Simulation summary

Q: What does DFT (r2SCAN) give for Sr2PtSnO6 (P21/c)?
A: The E_form is -2.07 eV/atom.